C₂FNO [#2] / rVV10 (remark: doubtful) / mean electron effective mass: 4.13 electron masses
BaSrAl₄O₈ (barium strontium aluminum oxide) [#162] / DFT-PBEsol / mean electron effective mass: 0.39 electron masses
ZnHfO₃ (zinc hafnium oxide) [#148] / DFT (LDA) / mean electron effective mass: 0.40 electron masses
AsNaTe₂ [#160] / AK13 / mean electron effective mass: 0.22 electron masses
KBeN (potassium beryllium nitride) [#64] / DFT-PBEsol / mean electron effective mass: 0.40 electron masses
CaPb₄SSe₄ [#87] / DFT-PBEsol / mean electron effective mass: 0.23 electron masses
MgAu₂F₈ (magnesium gold fluoride) [#12] / HSE06+D3(BJ) / mean electron effective mass: 1.18 electron masses
SnSi5P8 [Pm] / DFT-r2SCAN (remark: doubtful: the gap is so narrow that the bands may be inverted) / mean electron effective mass: 0.35 electron masses
RbHI2 [I4/mcm] / DFT (LDA) / mean electron effective mass: 0.29 electron masses
Al₄BaS₄Se₄Sr [#21] / DFT (LDA) / mean electron effective mass: 0.66 electron masses
AsMg₂N₃ [#36] / DFT-r2SCAN / mean electron effective mass: 0.29 electron masses
Mg₃SeTe₃Zn [#160] / DFT-r2SCAN / mean electron effective mass: 0.17 electron masses
Al₄As₃GaP₂ [#160] / DFT-PBEsol / mean electron effective mass: 0.33 electron masses
AsInO₄ [#88] / DFT (LDA) / mean electron effective mass: 0.21 electron masses
Sr2Ca2I3Br5 [Cm] / DFT (LDA) / mean electron effective mass: 0.67 electron masses
HgMg₅Se₄Te₂ [#156] / DFT (LDA) / mean electron effective mass: 0.11 electron masses
Sr4Cl3FAt4 [I-42m] / r2SCAN+D3(BJ) / mean electron effective mass: 0.27 electron masses
BrCl₂Rb [#166] / LDA (VWN) / mean electron effective mass: 0.89 electron masses
GaScInN3 [Imm2] / DFT-PBEsol / mean electron effective mass: 0.16 electron masses
MgScIrSi (magnesium scandium iridium silicide) [#216] / MS0 / mean electron effective mass: 0.30 electron masses
GeSnSr₄ [#166] / mTASK / mean electron effective mass: 0.51 electron masses
CsZnBiF₆ (cesium zinc bismuth fluoride) [#149] / DFT-HSE06 / mean electron effective mass: 1.01 electron masses
AgCaLaSeTe₂ [#63] / DFT-PBEsol (remark: doubtful: two programs disagree under PBEsol) / mean electron effective mass: 0.77 electron masses
InGaAlAs₃ (indium gallium aluminum arsenide) [#8] / DFT-PBEsol / mean electron effective mass: 0.04 electron masses